DFT results

Crystal; Method; Remark; Magnetic moment [μB per atom]
bixbyite-type samarium sesquioxide; PBEsol; 4f moments left out; 0.00